monoclinic Ag3TeS3 (No. 11) by PET-OMat-S (machine-learned potential) -> bulk modulus B 29 GPa
orthorhombic Hf3TiN (No. 38) by optB86b-vdW (remark: doubtful: it includes the strain energy of another functional's geometry) -> formation energy -0.79 eV/atom